Computed values

Sc6Sn2N [Fm-3m] by DFT-LDA (remark: doubtful: it includes the strain energy of another functional's geometry) => formation energy from the elements -1.00 eV/atom
potassium manganese iodide (K2MnI6) [Fm-3m, no. 225] by r2SCAN+rVV10 (remark: doubtful: it includes the strain energy of another functional's geometry) => formation energy from the elements -1.24 eV/atom
intermetallic YNbSn [P4/nmm, no. 129] by MACE-MPA-0 (machine-learned potential) => formation energy from the elements -0.48 eV/atom
intermetallic YHfIr2 [P4/mmm, no. 123] by vdW-DF2 => formation energy from the elements -1.03 eV/atom
potassium indium oxide (KInO2) [P63/mmc, no. 194] by MACE-MPA-0+D3(BJ) (machine-learned potential) => formation energy from the elements -1.83 eV/atom
titanium gallium carbide (Ti6Ga2C) [Fm-3m, no. 225] by DFT (r2SCAN) (remark: doubtful: it includes the strain energy of another functional's geometry) => formation energy from the elements -0.52 eV/atom
PbSi4 [Imm2] by DFT (PBEsol) => formation energy from the elements 0.23 eV/atom
intermetallic NbPd2 [Immm, no. 71] by DFT-LDA (remark: doubtful: it includes the strain energy of another functional's geometry) => formation energy from the elements -0.46 eV/atom
intermetallic Hf3Mn2Pd [P4/mmm, no. 123] by hybrid DFT (HSE06) (remark: doubtful: it includes the strain energy of another functional's geometry) => formation energy from the elements 0.03 eV/atom
rubidium aluminum sulfide (RbAlS2) [Ama2, no. 40] by PET-MAD-S 1.6 (machine-learned potential) => formation energy from the elements -1.53 eV/atom
intermetallic FeCuIr4Al8 [Pmmm, no. 47] by OFR2 (remark: doubtful: it includes the strain energy of another functional's geometry) => formation energy from the elements -0.63 eV/atom
RhPCl2 [P3m1, no. 156], 2D sheet, thickness 1 layer by PET-OMat-S+D3(BJ) (machine-learned potential) => formation energy from the elements -0.90 eV/atom